Simulation summary

Fe₅Sb₄Ti₄ (P4̄3m, cubic), double counting: fixed, bands: r2scan, kelvin: 600 by r2SCAN+DMFT at 600 K with a fixed double counting (remark: with mostly assumed scattering) => κ_el (DMFT, PM phase, T = 600 K) 5.1 W m⁻¹ K⁻¹
MoPt2-type CrNi₂, double counting: fixed, bands: r2scan, kelvin: 600 by r2SCAN+DMFT at 600 K with a fixed double counting (remark: with mostly assumed scattering) => κ_el (DMFT, PM phase, T = 600 K) 36.9 W m⁻¹ K⁻¹
calcium iridate (CaIrO₃) (Pnma, orthorhombic), double counting: following, bands: r2scan, kelvin: 600 by r2SCAN+DMFT at 600 K (remark: with mostly assumed scattering) => κ_el (DMFT, PM phase, T = 600 K) 6.0 W m⁻¹ K⁻¹
CoNiAs4 (P21/c), double counting: fixed, bands: r2scan, kelvin: 600 by r2SCAN+DMFT at 600 K with a fixed double counting (remark: with mostly assumed scattering) => κ_el (DMFT, PM phase, T = 600 K) 21.2 W m⁻¹ K⁻¹
As₄CoFe₃ (Pm, monoclinic), double counting: fixed, bands: r2scan, kelvin: 600 by r2SCAN+DMFT at 600 K with a fixed double counting (remark: with mostly assumed scattering) => κ_el (DMFT, PM phase, T = 600 K) 10.5 W m⁻¹ K⁻¹
Co₂InSc (Pmma, orthorhombic), double counting: fixed, bands: r2scan, kelvin: 600 by r2SCAN+DMFT at 600 K with a fixed double counting (remark: with mostly assumed scattering) => κ_el (DMFT, PM phase, T = 600 K) 20.2 W m⁻¹ K⁻¹
As₈Fe₃Pd (P2/m, monoclinic) by r2SCAN+DMFT at 600 K with a fixed double counting (remark: with mostly assumed scattering) => κ_el (DMFT, PM phase, T = 600 K) 5.9 W m⁻¹ K⁻¹
Fe₃MnSi₄ (R3, rhombohedral), double counting: fixed, bands: r2scan, kelvin: 600 by r2SCAN+DMFT at 600 K with a fixed double counting (remark: with mostly assumed scattering) => κ_el (DMFT, PM phase, T = 600 K) 4.5 W m⁻¹ K⁻¹